polar orthorhombic Hf0.5Zr0.5O2 (space group 29) with cation-site Mg at 6.25% and compensating O vacancies on 3.12% of the O sublattice, on a (001) polar-phase template at 0% epitaxial strain, in its own energetically favored orientation, one Hf15Zr15Mg2O62 quasirandom configuration by r2SCAN+rVV10 (remark: not checked against measurements) → ΔE vs. polar Pca21 film 0.0 meV per formula unit
Sn-doped monoclinic ZrO2 (P21/c) with 6.25% of cation sites substituted, on a (111) polar-phase template at +2% epitaxial strain, in its own energetically favored orientation, one Zr30Sn2O64 quasirandom configuration by LDA (remark: not checked against measurements) → ΔE vs. polar Pca21 film -9.0 meV per formula unit
tetragonal (P42/nmc) HfO2 with Nd on 6.25% of the cation sites and compensating vacancies on 1.56% of the O sites, clamped to the polar phase's (111) plane at 0% biaxial strain, in its own lowest orientation, one quasi-random Hf30Nd2O63 cell by r2SCAN (remark: the same calculation in r2SCAN+rVV10 missed its lab check; the tetragonal cell is distorted, and is tetragonal only on average) → ΔE vs. polar Pca21 film 32.0 meV per formula unit